hydroxylated (101) surface of α-cristobalite SiO2, 4.9 OH nm⁻², all single silanols, reaction O-Sb(OEt)2* → O-Sb(OH)(OEt)* + CH2=CH2 (alkene elimination; following O-H* + Sb(OEt)3 → O-Sb(OEt)2* + EtOH; the grafted Sb is bonded to one O of the surface), lateral cell area of 1.63 nm²
functional: rev-vdW-DF2//r2SCAN+rVV10
remark: not checked against measurements
forward reaction barrier, E_a,fwd: 2.02 eV
reverse reaction barrier relative to the adsorbed product state: 1.19 eV

NbSi2 (P6222), Ag migration by the interstitial mechanism
functional: optB86b-vdW on r2SCAN geometries
remark: not checked against measurements
E_m (3D): 0.73 eV
solution energy at the highest saddle point, relative to bulk Ag: 5.47 eV